Task: estimate the r²SCAN on HSE06 geometries result for the nitrogen-fluorine pair (N$_\text{O}$–F$_\text{O}$) in monoclinic HfO$_2$ (charge +1, spin 1/2, on the O site with 3 Hf at a mean 2.08 Å and the O site with 3 Hf at a mean 2.08 Å, about C1 symmetry, nucleus: N with 3 Hf at 2.10 to 2.18 Å, part of the defect and with the most spin) (remark: this charge is never the stable one; in a test radical the isotropic part was over 25% off the all-electron value).
Answer: isotropic ¹⁴N hyperfine coupling a 40.4 MHz and axial ¹⁴N hyperfine coupling b (A∥ = a + 2b) 36.0 MHz

Q: What does r²SCAN+rVV10 give for Ca-substituted polar orthorhombic Hf$_{0.25}$Zr$_{0.75}$O$_2$ with Ca on 3.12% of cation sites and 1.56% of the O sites vacant to compensate it (no applied stress, one SQS realization with cell contents Zr$_{24}$Hf$_7$CaO$_{63}$) (remark: not checked against measurements)?
A: The calculated band gap (counting any defect levels) is 3.89 eV.

Q: What does PBEsol on HSE06 geometries give for gallium-site manganese (Mn$_\text{Ga}$) in gallium nitride GaN (charge -1, spin 5/2, about C3v symmetry, nucleus: Ga with 4 N at 1.91 to 1.97 Å, 3.18 Å from the atom with the most spin, mean of 3 alike) (remark: the isotropic part lacks core polarization)?
A: The isotropic ⁶⁹Ga hyperfine coupling a is 10.5 MHz and the axial ⁶⁹Ga hyperfine coupling b (A∥ = a + 2b) is 0.64 MHz.

Q: What does r²SCAN+rVV10 give for Lu-doped layered hexagonal AlN (16.7% of cation sites, layers held flat) (in-plane lattice fixed to that of wurtzite (0001) at -1% biaxial strain, one Al$_{40}$Lu$_8$N$_{48}$ special quasirandom structure)?
A: The mean Bader charge of Al is 2.52 e, the mean Bader charge of Lu is 1.90 e and the mean Bader charge of N is -2.41 e.

Task: estimate the r²SCAN+rVV10 result for a short-circuited Mo(110)/wurtzite GaN(0001)/Mo(110) capacitor (single-domain film of 8 cation layers, sharp interfaces, bcc Mo electrodes strained to the film lattice) (remark: the same calculation in HSE06 missed its lab check; a band edge is near the Fermi level in r2SCAN+rVV10, so carriers may spill into the film; in GaN, electron barriers came out too high and hole barriers too low).
Answer: electron barrier (interface that the polarization points away from) 0.21 eV, electron barrier (interface that the polarization points toward) 1.36 eV, hole barrier (interface that the polarization points away from) 2.09 eV and hole barrier (interface that the polarization points toward) 0.94 eV

Task: estimate the DLPNO-CCSD(T)/CBS//B3LYP-D4 plus ωB97M-V/SMD solvation result for Si–Si bond cleavage in the silicon cluster model SiH$_2$(SiH$_3$)-SiH$_3$ by aqueous HO$_2$⁻ with the O–O bond left intact (extra explicit waters: 3, etchant: 1 M, mechanism: associative) (remark: this method missed its lab check; rough, as its top isn't a saddle).
Answer: Gibbs energy barrier at 25 °C (largest rise from the reactants or any minimum reached first) 72.7 kJ/mol and log10 of the Eyring rate per bond in s⁻¹ (25 °C, 1 mol/L of etchant) 0.1

Task: estimate the HSE06 result for an O vacancy holding one H in amorphous In-Ga oxide (In:Ga = 1:1) (per-site values, averaged) (remark: a learned potential made the glass; not checked against measurements; in r2SCAN it would probably ionise first at some sites).
Answer: lowest single-hop barrier (charge +1, from H on metal to a hydroxyl) 1.19 eV and lowest single-hop barrier (charge +1, H moves among the metals) 1.57 eV

Q: What does ωB97M-V//ωB97X-D3(BJ) give for the homogeneous gas-phase silylation step Al(CH$_3$)$_3$ + SiHCl$_3$ → Al(SiCl$_3$)(CH$_3$)$_2$ + CH$_4$ (remark: not checked against measurements)?
A: The reaction enthalpy at 298 K is -11.1 kJ/mol, the Gibbs energy of reaction at 100 °C and 1 bar is -4.6 kJ/mol, the Gibbs energy of reaction at 200 °C and 1 bar is -2.0 kJ/mol, the Gibbs energy of reaction at 300 °C and 1 bar is 0.9 kJ/mol and the Gibbs energy of reaction at 400 °C and 1 bar is 3.9 kJ/mol.